DFT results

When SiGeO2S2 [Cmmm] is calculated with PBE+D3, the density of states within about 0.2 eV of the Fermi energy is 0.118 states/eV per atom.
When Mn2PBr [R3m] (pressure: 6 GPa) is calculated with r²SCAN, the density of states within about 0.2 eV of the Fermi energy is 0.496 states/eV per atom, the ⟨v_F⟩ is 2.722 10⁵ m/s, the spin polarization ratio near the Fermi energy is 12.06 % and the highest spin moment of any atom is 3.618 μ_B.
We ran r2SCAN+rVV10 on Al2Ti4CN [P-3m1] (-1.5% biaxial strain parallel to (0001)) and found that its density of states within about 0.2 eV of the Fermi energy is 0.409 states/eV per atom.
When CuNiSe2S2 [P2/m] (+2.25% [010]/[100] shear strain) is calculated with GGA-PBE, the density of states within about 0.2 eV of the Fermi energy is 0.594 states/eV per atom, the E(ε) − E(0) is 0.342 meV per atom and the shear stress is 0.245 GPa.
When CoRu7 [Amm2] (-0.5% uniaxial deformation along [001]) is calculated with DFT-LDA, the density of states within about 0.2 eV of the Fermi energy is 0.941 states/eV per atom.
When CdAu2Pt4Li [Pmmm] (+1.2% biaxial strain parallel to (001)) is calculated with GGA-PBE, the density of states within about 0.2 eV of the Fermi energy is 0.488 states/eV per atom, the E(ε) − E(0) is 2.454 meV per atom and the average in-plane stress (tensile positive) is 1.963 GPa.
We ran r²SCAN on AgZr2 [I4/mmm] and found that its density of states within about 0.2 eV of the Fermi energy is 0.563 states/eV per atom and its ⟨v_F⟩ is 4.418 10⁵ m/s.
We ran revPBE on SiSn [P3m1] and found that its density of states within about 0.2 eV of the Fermi energy is 0.167 states/eV per atom.
We ran GGA-PBEsol on KCaWNbO6 [F-43m] (at 2.5 GPa) and found that its density of states within about 0.2 eV of the Fermi energy is 0.230 states/eV per atom.
When AlNb2C MAX phase [P63/mmc] (+1.5% biaxial strain parallel to (0001)) is calculated with RPBE, the density of states within about 0.2 eV of the Fermi energy is 0.418 states/eV per atom.
We ran DFT-LDA on GaAuMg [P-62m] and found that its density of states within about 0.2 eV of the Fermi energy is 0.288 states/eV per atom.
We ran DFT-LDA on Si5C [P3m1] and found that its density of states within about 0.2 eV of the Fermi energy is 0.132 states/eV per atom.
We ran RPBE on TaNbN2 [Pmma] and found that its density of states within about 0.2 eV of the Fermi energy is 0.192 states/eV per atom.
When PdAu [R-3m] (-0.5% biaxial strain in the (10-10) plane) is calculated with WC, the density of states within about 0.2 eV of the Fermi energy is 0.650 states/eV per atom and the ⟨v_F⟩ is 5.129 10⁵ m/s.
We ran GGA-PBEsol on Pb2GeSi [R3m] (on the lattice of Sn2GeSi) and found that its density of states within about 0.2 eV of the Fermi energy is 0.563 states/eV per atom and its ⟨v_F⟩ is 7.649 10⁵ m/s.
We ran GGA-PBEsol on Ni2Hf [I4/mmm] and found that its density of states within about 0.2 eV of the Fermi energy is 0.778 states/eV per atom and its ⟨v_F⟩ is 3.305 10⁵ m/s.